Simulation summary

When R-3m KErS2(10-14) on Pnma SrCaSn(001) is calculated with r²SCAN+rVV10 with HSE06 band edges (remark: 4f levels left out), the VBM of KErS2 relative to SrCaSn is -2.64 eV and the CBM of KErS2 relative to SrCaSn is -0.06 eV.